SiC (P3m1, No. 156) (uniaxially strained by +3% along [0001], zero transverse strain) was studied in DFT (PBEsol), where its average nearest-neighbor distance ⟨d$_{NN}$⟩ equals 1.897 angstrom, its shortest C–neighbor distance in the first coordination shell equals 1.896 angstrom and its first-shell C bond distance (max.) equals 1.939 angstrom.